Calculated properties

r2SCAN gives the (0001) surface of Ni3Ti-type ZrPd3 (11.5 Å film) a surface energy γ of 1.79 J/m².
PBEsol gives the (100) surface of VFePtPd (space group I-4m2) (7.5 Å film) (remark: doubtful) a surface energy γ of 2.53 J/m².
HSE06 predicts that the (110) surface of CsBr2 (space group I4/mmm) (13.8 Å film) has a surface energy γ of 0.07 J/m².
PET-OMAD-S (machine-learned potential) gives the (110) surface of MgPdAu6 (space group Fmmm) (7.0 Å film) a surface energy γ of 1.04 J/m².
WC predicts that the (010) surface of La3FeAu (space group C2/m) (5.7 Å film) (remark: doubtful: it includes the strain energy of another functional's geometry) has a surface energy γ of 1.05 J/m².
PBEsol gives the (10-10) surface of AcOH (space group R-3m) (7.2 Å film) a surface energy γ of 1.04 J/m².
r²SCAN+rVV10 gives the (110) surface of MgRuCoSi (space group F-43m) (12.3 Å film) (remark: doubtful: it includes the strain energy of another functional's geometry) a surface energy γ of 2.17 J/m².
HSEsol predicts that the (010) surface of PtPd5Cu6 (space group Cmmm) (18.9 Å film) (remark: doubtful: it includes the strain energy of another functional's geometry) has a surface energy γ of 1.66 J/m².
MACE-MPA-0 (machine-learned potential) predicts that the (100) surface of CeRuAsO (space group P4/nmm) (4.1 Å film) has a surface energy γ of 1.12 J/m².
WC gives the (001) surface of ZrTiO4 (space group P21) (15.3 Å film) (remark: doubtful: it includes the strain energy of another functional's geometry) a surface energy γ of 2.48 J/m².
WC gives the (110) surface of BaSr3Pd (space group Cmc21) (7.4 Å film) (remark: doubtful: it includes the strain energy of another functional's geometry) a surface energy γ of 0.72 J/m².
LAK gives the (110) surface of MgHN (space group Ama2) (7.0 Å film) (remark: doubtful: it includes the strain energy of another functional's geometry) a surface energy γ of 1.09 J/m².
r2SCAN gives the (010) surface of Ti2Nb2CN3 (space group C2/m) (6.1 Å film) a surface energy γ of 2.88 J/m².
r²SCAN+SOC predicts that the (100) surface of Hf2IrSi2 (space group Immm) (5.6 Å film) (remark: doubtful: it includes the strain energy of another functional's geometry) has a surface energy γ of 2.58 J/m².
r²SCAN+SOC predicts that the (001) surface of ScTiIr (space group Pnma) (7.7 Å film) (remark: doubtful: it includes the strain energy of another functional's geometry) has a surface energy γ of 1.78 J/m².
MACE-MPA-0 (machine-learned potential) predicts that the (11-20) surface of Hf2TiSiC4 (space group P3m1) (8.5 Å film) has a surface energy γ of 1.49 J/m².
HSE06 predicts that the (10-10) surface of RhCo2NiAl4 (space group R-3m) (3.5 Å film) (remark: doubtful: it includes the strain energy of another functional's geometry) has a surface energy γ of 2.33 J/m².
LDA gives the (100) surface of Pd5Te (space group Cmmm) (8.1 Å film) (remark: doubtful: it includes the strain energy of another functional's geometry) a surface energy γ of 1.68 J/m².
PBEsol predicts that the (010) surface of RbK4F5 (space group C2/m) (7.6 Å film) has a surface energy γ of 0.39 J/m².
BEEF-vdW predicts that the (001) surface of Ba3Ag2Zn4 (space group C2/m) (8.9 Å film) (remark: doubtful: it includes the strain energy of another functional's geometry) has a surface energy γ of 0.47 J/m².
r2SCAN predicts that the (110) surface of Ba5Zn4Ga (space group P4/mmm) (5.6 Å film) has a surface energy γ of 0.46 J/m².
r2SCAN predicts that the (010) surface of cotunnite-type EuCl2 (8.8 Å film) has a surface energy γ of 0.27 J/m².
SCAN+rVV10 predicts that the (010) surface of MgTe (space group Pmmn) (7.0 Å film) (remark: doubtful: it includes the strain energy of another functional's geometry) has a surface energy γ of 0.35 J/m².
vdW-DF3-opt2 gives the (10-10) surface of Ti3Co2Au3 (space group P-62m) (17.6 Å film) (remark: doubtful: it includes the strain energy of another functional's geometry) a surface energy γ of 2.55 J/m².
HSE06 gives the (010) surface of Cd4ZnSeTe4 (space group Cm) (8.9 Å film) a surface energy γ of 0.23 J/m².
SCAN gives the (001) surface of SrHN (space group Cmcm) (13.6 Å film) (remark: doubtful: it includes the strain energy of another functional's geometry) a surface energy γ of 0.39 J/m².
PET-OMat-S (machine-learned potential) predicts that the (010) surface of RuSb (space group Pnma) (9.5 Å film) has a surface energy γ of 1.44 J/m².
HSE12s gives the (10-10) surface of ScCoGe (space group P-62m) (11.0 Å film) (remark: doubtful: it includes the strain energy of another functional's geometry) a surface energy γ of 2.18 J/m².
HSE06 gives the (010) surface of Pt3S2Se2Te2 (space group C2/m) (7.7 Å film) (remark: doubtful: it includes the strain energy of another functional's geometry) a surface energy γ of 0.83 J/m².
HSE06 predicts that the (0001) surface of Fe2Co3 (space group R-3m) (8.1 Å film) (remark: doubtful: it includes the strain energy of another functional's geometry) has a surface energy γ of 2.56 J/m².
r²SCAN+D4 predicts that the (100) surface of CsLiMgS2 (space group I-4m2) (8.3 Å film) (remark: doubtful: it includes the strain energy of another functional's geometry) has a surface energy γ of 0.55 J/m².
HSE06 gives the (11-20) surface of TiTaCN (space group R3m) (9.2 Å film) (remark: doubtful: it includes the strain energy of another functional's geometry) a surface energy γ of 3.07 J/m².